DFT results

Calculations on TiGeO4 (Cmmm) with DFT-r2SCAN yield an atomic volume of 9.9 Å3/atom.
With DFT-HSE06, we obtain for Bi2Te3 (P-31c) a calculated minimum direct energy gap of 1.20 eV. As measured, Bi2Te3 (R-3m) has a smallest direct gap of 0.18 eV.
Calculations on CsGa(NH₂)F₃(001) surface (P2₁2₁2₁, No. 19) with DFT-r2SCAN yield a γ_surf of 0.14 J m⁻².
Calculations on RbSrLa(PO₄)₂ (P6₄, No. 172) with DFT-PBEsol yield an atomic volume of 15.1 Å3/atom.
Calculations on silver tantalum fluoride (AgTaF₈) (P1̄, No. 2) with r2SCAN+rVV10 yield a bulk elastic modulus of 13 GPa.
Calculations on KAc3GeTe3 (R3m) with r2SCAN+rVV10 yield a mass per unit volume of 6.32 g/cc, a decomposition energy (negative if stable) of 45 meV atom⁻¹ and a cohesive energy of 4.56 eV per atom.
With DFT-r2SCAN, we obtain for titanium aluminum silicide (Ti₃Al₇Si₂) (Immm, No. 71) a shear elastic modulus of 101 GPa and a Young's modulus of 237 GPa.
Calculations on AuIn₃As₂Te₂ (P4̄m2, No. 115) (face: (0 0 1)) with DFT-r2SCAN yield a relative area of the most exposed facet family in the Wulff construction of 90 %, a Wulff shape elongation of 1 and a {001} Wulff area fraction of 90 %.
Calculations on Pd4Sb (C2/m) with DFT-r2SCAN yield an E_f of -0.32 eV per atom.
With DFT-r2SCAN, we obtain for Zr7AgGa2 (P4/mmm) a mass per unit volume of 7.23 g/cc, a decomposition energy (negative if stable) of 52 meV atom⁻¹, a cohesive energy of 5.13 eV per atom and a density of states at the Fermi energy of 0.80 per eV per atom.
Calculations on Sr₃Ni₄ intermetallic (C2/m, No. 12) with r2SCAN+rVV10 yield a mass per unit volume of 4.44 g/cc, a decomposition energy (negative if stable) of 88 meV atom⁻¹, a cohesive energy of 3.57 eV per atom and a density of states at the Fermi energy of 0.73 per eV per atom.
With DFT-r2SCAN, we obtain for the (202̄3) face of hafnium tungsten carbide (HfWC₂) (P6₃/mmc, No. 194) a γ_surf of 2.86 J m⁻².
With r2SCAN+rVV10, we obtain for Sc₂TeO₆ (scandium tellurate) (P321, No. 150) an energy separation to the next conduction band at the CBM of 0.37 eV, a minimum splitting between the top two valence bands near the VBM of 0.00 eV, a lowest hole effective mass in any crystal direction of 9.84 mₑ, a hole effective mass in the heaviest direction of 11.73 mₑ, a magnitude of the exchange splitting of the valence band edge of 0.00 eV and a separation ΔE between the top valence band and the next lower band at the hole band edge of 0.14 eV.
Calculations on Y₂TeO₆(101̄1) surface (P321, No. 150) with DFT-r2SCAN (remark: may be polar) yield a γ_surf of 1.35 J m⁻².
Calculations on the (110) face of magnesium cobalt titanium oxide (Mg₄Co₂TiO₈) (I4/mmm, No. 139) with DFT-r2SCAN yield a γ_surf of 0.98 J m⁻².
With DFT-r2SCAN, we obtain for a neutral N vacancy in ScTiN (F-43m) a vacancy-induced change in total magnetic moment of 1.6 Bohr magnetons.
Calculations on interstitial H in LaMgAgAs2 (P3m1) with r2SCAN+rVV10, against HSE06's band edges yield a position of the defect's donor level below E_CBM of 0.99 eV, an acceptor transition level relative to the valence band maximum of 0.17 eV, a depth of the deepest CTL from the closest band edge of 0.17 eV and a formation energy of H_i⁺ at the VBM of 1.35 eV.
With optB88-vdW, we obtain for MoSi₇Se₈S₇Cl (P1, No. 1) an E_f of -0.47 eV per atom.
Calculations on Y₃NTe₃ (P2₁/c, No. 14) with r2SCAN+rVV10 yield an E_f of -1.79 eV per atom.
With r2SCAN+rVV10, we obtain for the (201) face of lanthanum copper antimonide (LaCuSb₂) (P4/nmm, No. 129) a γ_surf of 1.03 J m⁻².
Calculations on the (101̄0) face of ThCo₂Be₃Al₆ intermetallic (P6/mmm, No. 191) (no spin) with DFT-r2SCAN yield an electron work function of 3.47 eV.
Calculations on NaZnHTe (P21/m) with r2SCAN+rVV10 yield a mass per unit volume of 3.99 g/cc, a decomposition energy (negative if stable) of 72 meV atom⁻¹ and a cohesive energy of 2.39 eV per atom.
With DFT-r2SCAN, we obtain for Bi₂Sb₄O₁₃ (C2/c, No. 15) an E_f of -1.44 eV per atom.
Calculations on LaYS₃ (lanthanum yttrium sulfide) (Ibca, No. 73) with DFT-HSE06 yield an E_f of -2.36 eV per atom.
With r2SCAN+rVV10, we obtain for TeO₂ (tellurium dioxide) (I4₁/a, No. 88) a mass per unit volume of 4.42 g/cc, a decomposition energy (negative if stable) of 135 meV atom⁻¹ and a cohesive energy of 3.72 eV per atom. As measured, TeO2 (P41212) has a cohesive energy of 3.57 eV per atom (heats of formation). As measured, TeO2 (tetragonal, P41212) has a density of 5.99 g/cm³ (298 K, X-ray density).
Calculations on calcium chromium oxide (Ca₂CrO₄) (Pbam, No. 55) with DFT-HSE06 yield a calculated band gap E_g of 2.23 eV.
With DFT-r2SCAN, we obtain for strontium lead iridium oxide (Sr₉Pb₃Ir₈O₃₆) (R3, No. 146) a shear elastic modulus of 18 GPa and a Young's modulus of 46 GPa.
With DFT-r2SCAN, we obtain for ZnSi₇P₂ (I4̄m2, No. 119) a shear elastic modulus of 64 GPa and a Young's modulus of 156 GPa.
With DFT-r2SCAN, we obtain for MgZr12Al3 (P4/mmm) an atomic volume of 21.3 Å3/atom.
With r2SCAN+rVV10, we obtain for GaAl(NH₃)Se₃(001) surface (P2₁, No. 4) a γ_surf of 0.22 J m⁻².
Calculations on the (101̄2) face of VS (vanadium monosulfide) (P6₃/mmc, No. 194) with DFT-r2SCAN yield a γ_surf of 1.23 J m⁻².
Calculations on TlSbO3 (R3m) with HSEsol yield an E_f of -1.24 eV per atom.